- gas-phase reaction HfCpCl3 + SiH3OSiOSiH3 → Hf(SiCl(OSiH3)2)CpCl2, second reactant: a molecular model of a twofold Si, which is a silylene; surface modeled: silica: transition-state theory with Eckart tunneling on ωB97M-V//ωB97X-D3(BJ) (remark: not checked against measurements; another of the model's groups binds in the highest saddle, which may lie too low; overstated, as the saddle lies below the reactants) high-pressure-limit log₁₀(reaction efficiency per collision) at 100 °C -2.8
- the gas-phase protolysis WOCl2I2 + HI → WOClI3 + HCl: transition-state theory with Eckart tunneling on ωB97M-V//ωB97X-D3(BJ) (remark: this method missed its lab check on rates) high-pressure-limit log₁₀(reaction efficiency per collision) at 100 °C -11.9, high-pressure-limit log₁₀(reaction efficiency per collision) at 200 °C -10.2, high-pressure-limit log₁₀(reaction efficiency per collision) at 300 °C -9.2, high-pressure-limit log₁₀(reaction efficiency per collision) at 400 °C -8.4
- the gas-phase addition Mo((CH3)3CN)2Cl2 + CH3OH → Mo((CH3)3CNH)((CH3)3CN)(CH3O)Cl2: transition-state theory with Eckart tunneling on ωB97M-V//ωB97X-D3(BJ) (remark: not checked against measurements; may be far slower at low pressure) high-pressure-limit log₁₀(reaction efficiency per collision) at 100 °C -11.1, high-pressure-limit log₁₀(reaction efficiency per collision) at 200 °C -10.2, high-pressure-limit log₁₀(reaction efficiency per collision) at 300 °C -9.4, high-pressure-limit log₁₀(reaction efficiency per collision) at 400 °C -8.9
- gas-phase abstraction reaction (EtCp)Rh(CO)2 + CH3 → Rh(cyclo[C(CH2CH2)CHCHCHCH])(CO)2 + CH4: transition-state theory with Eckart tunneling on ωB97M-V//ωB97X-D3(BJ) (remark: not checked against measurements) high-pressure-limit log₁₀(reaction efficiency per collision) at 100 °C -11.1, high-pressure-limit log₁₀(reaction efficiency per collision) at 200 °C -9.9, high-pressure-limit log₁₀(reaction efficiency per collision) at 300 °C -9.0, high-pressure-limit log₁₀(reaction efficiency per collision) at 400 °C -8.4
- gas-phase proton-transfer reaction HfCl4 + CH3CH2OH → Hf(CH3CH2O)Cl3 + HCl: transition-state theory with Eckart tunneling on ωB97M-V//ωB97X-D3(BJ) (remark: this method missed its lab check on rates) high-pressure-limit log₁₀(reaction efficiency per collision) at 100 °C -4.1, high-pressure-limit log₁₀(reaction efficiency per collision) at 200 °C -4.3, high-pressure-limit log₁₀(reaction efficiency per collision) at 300 °C -4.4, high-pressure-limit log₁₀(reaction efficiency per collision) at 400 °C -4.4
- gas-phase protolysis TiH(CH3)Cp2 + H2 → TiH2Cp2 + CH4: transition-state theory with Eckart tunneling on ωB97M-V//ωB97X-D3(BJ) (remark: this method missed its lab check on rates; part of the path wasn't followed, so the barrier may be higher) high-pressure-limit log₁₀(reaction efficiency per collision) at 100 °C -11.3, high-pressure-limit log₁₀(reaction efficiency per collision) at 200 °C -10.0, high-pressure-limit log₁₀(reaction efficiency per collision) at 300 °C -9.1, high-pressure-limit log₁₀(reaction efficiency per collision) at 400 °C -8.5
- the gas-phase abstraction SiH2I2 + CF3 → SiHI2 + CHF3: transition-state theory with Eckart tunneling on ωB97M-V//ωB97X-D3(BJ) high-pressure-limit log₁₀(reaction efficiency per collision) at 100 °C -5.6, high-pressure-limit log₁₀(reaction efficiency per collision) at 200 °C -5.3, high-pressure-limit log₁₀(reaction efficiency per collision) at 300 °C -5.1, high-pressure-limit log₁₀(reaction efficiency per collision) at 400 °C -4.9
- gas-phase proton-transfer reaction SiBr2(OCH3)2 + CH3OH → SiBr(OCH3)3 + HBr: transition-state theory with Eckart tunneling on ωB97M-V//ωB97X-D3(BJ) (remark: this method missed its lab check on rates) high-pressure-limit log₁₀(reaction efficiency per collision) at 100 °C -12.1, high-pressure-limit log₁₀(reaction efficiency per collision) at 200 °C -10.8, high-pressure-limit log₁₀(reaction efficiency per collision) at 300 °C -9.9, high-pressure-limit log₁₀(reaction efficiency per collision) at 400 °C -9.2